When the reaction Sc(Me-amd)Cp2* → Sc(Me-amd)(Cp)* + (Cp)* on Al/Sc-terminated Al3Sc(111) precovered with 6.9 H per nm² (2.03 nm² cell, Me-amd: N,N'-dimethylacetamidinate) is calculated with r2SCAN+rVV10//rev-vdW-DF2 (remark: the same calculation in rev-vdW-DF2 missed its lab check on clean surfaces' barriers; the search may have missed a lower arrangement of the layer; the barrier may be far too high, as the top wasn't joined to the reactant; any barrier to entering the layer is left out; no saddle, as the path falls straight to the products), the peak energy of the proposed reaction pathway with respect to the gaseous reactant is -0.15 eV.